{"formula": "PtTe", "sg": "R-3m", "xc": "vdW-DF-cx", "net magnetic moment μ [μ_B/atom]": 0.00}
{"formula": "Zn4Te3Se", "sg": "P-43m", "xc": "HSE06", "net magnetic moment μ [μ_B/atom]": 0.00}
{"formula": "Y2LaTe4", "sg": "Cmcm", "xc": "r²SCAN+rVV10", "net magnetic moment μ [μ_B/atom]": 0.00}
{"formula": "V2In2O7", "sg": "C2/m", "xc": "r²SCANh", "net magnetic moment μ [μ_B/atom]": 0.18}
{"formula": "tungsten(IV) telluride", "sg": "R3m", "xc": "HSE06+D3", "net magnetic moment μ [μ_B/atom]": 0.00}
{"formula": "Sc3BiS6", "sg": "Fdd2", "xc": "r²SCAN+rVV10", "net magnetic moment μ [μ_B/atom]": 0.00}
{"formula": "Zn2HgMg2Se5", "sg": "I-4m2", "xc": "HSE06", "net magnetic moment μ [μ_B/atom]": 0.00}
{"formula": "La2Te", "sg": "Pnma", "xc": "r²SCAN", "net magnetic moment μ [μ_B/atom]": 0.00}